At the r²SCAN level, CrMnFe$_2$N [P4/mmm] shows an interband ε2 (3 eV) of 13 and an interband ε2 (5 eV) of 7.9.
At the r²SCAN level, Sc$_2$InO [Cmcm] shows an interband ε2 (3 eV) of 13 and an interband ε2 (5 eV) of 6.1.
At the r²SCAN level, Mg$_5$Rh$_2$Ir [I4/mmm] shows an interband ε2 (3 eV) of 7.3 and an interband ε2 (5 eV) of 5.4.
According to r²SCAN, Ca$_3$Ag$_4$Al$_4$ [I$\bar{4}$3m] has an interband ε2 (3 eV) of 7.9 and an interband ε2 (5 eV) of 3.9.
According to r²SCAN, Sc$_2$Au$_2$Ga [P4/mbm] has an interband ε2 (0.5 eV) of 54, an interband ε2 (0.75 eV) of 47, an interband ε2 (1 eV) of 43, an interband ε2 (1.25 eV) of 29, an interband ε2 (1.5 eV) of 22 and an interband ε2 (2 eV) of 18.
At the r²SCAN level, La$_3$Zn$_3$Al [C2/m] shows an interband ε2 (0.5 eV) of 78, an interband ε2 (0.75 eV) of 61, an interband ε2 (1 eV) of 41, an interband ε2 (1.25 eV) of 35, an interband ε2 (1.5 eV) of 29 and an interband ε2 (2 eV) of 22.
According to r²SCAN, HfZn$_3$ [Cmcm] has an interband ε2 (0.5 eV) of 39, an interband ε2 (0.75 eV) of 28, an interband ε2 (1 eV) of 26, an interband ε2 (1.25 eV) of 28, an interband ε2 (1.5 eV) of 24 and an interband ε2 (2 eV) of 21.
At the r²SCAN level, TiNb$_6$Mo$_5$ [Cmmm] shows an interband ε2 (3 eV) of 19 and an interband ε2 (5 eV) of 21.
At the r²SCAN level, Y$_4$Co$_3$Ge$_8$ [Pmm2] shows an interband ε2 (0.5 eV) of 58, an interband ε2 (0.75 eV) of 35, an interband ε2 (1 eV) of 23, an interband ε2 (1.25 eV) of 15, an interband ε2 (1.5 eV) of 14 and an interband ε2 (2 eV) of 14.
According to r²SCAN, SrRu2AsP [I4mm] has an interband ε2 (3 eV) of 12 and an interband ε2 (5 eV) of 7.7.
According to r2SCAN+rVV10, CaHfSe3 [P63/mmc] has an interband ε2 (3 eV) of 8.1 and an interband ε2 (5 eV) of 7.0.
According to r²SCAN, SrCu$_2$Al$_3$ [Cmcm] has an interband ε2 (0.5 eV) of 36, an interband ε2 (0.75 eV) of 22, an interband ε2 (1 eV) of 26, an interband ε2 (1.25 eV) of 34, an interband ε2 (1.5 eV) of 32 and an interband ε2 (2 eV) of 26.